non-crystalline Ga-Zn oxide of metal composition Ga:Zn = 1:1, Ga atom (bonded to 4 O; 2.90 Å from the defect) at interstitial H (charge +1; as a hydroxyl; nearest metals Ga at 2.4 Å, Ga at 2.4 Å, Ga at 2.9 Å, Ga at 3.1 Å and Ga at 3.7 Å) by DFT-r2SCAN (remark: such values missed their lab check; a learned potential made the glass) -> gallium-71 quadrupolar coupling C_Q -17.0 MHz, EFG tensor asymmetry 0.74
amorphous InGaZnO_x (In/Ga/Zn molar ratio 1/2/1), Ga atom (with a share of the trapped electrons; neighbours O at 1.88, 2.01 and 2.04 Å; nearest metal Ga at 2.52 Å; 1.55 Å from the defect) at an O vacancy (charge 0; the missing O was bonded to 3 Ga; nearest metals Ga at 1.5 Å, Ga at 1.7 Å, Ga at 2.6 Å, Ga at 3.4 Å and Zn at 3.4 Å) by LAK on r2SCAN geometries (remark: such values missed their lab check; a learned potential made the glass) -> gallium-71 quadrupolar coupling C_Q 25.2 MHz, EFG tensor asymmetry 0.79
amorphous InGaZnO_x (In/Ga/Zn molar ratio 1/3/2), Ga atom (bonded to 4 O; 3.43 Å from the defect) at an O vacancy (charge +2; the missing O was bonded to 2 Ga and 1 Zn; nearest metals Ga at 2.3 Å, Zn at 2.7 Å, Ga at 3.2 Å, Ga at 3.4 Å and Zn at 3.5 Å) by LAK on r2SCAN geometries (remark: such values missed their lab check; a learned potential made the glass; the sign means little, as η is near 1) -> gallium-71 quadrupolar coupling C_Q -9.2 MHz
amorphous InGaZnO$_{4}$ quenched at 270 K/ps, Ga atom (bonded to 4 O at 1.81 to 1.89 Å), quenched sample no. 5, free of defects by HSE06 on r2SCAN geometries (remark: such values missed their lab check; a learned potential made the glass) -> gallium-71 quadrupolar coupling C_Q -21.4 MHz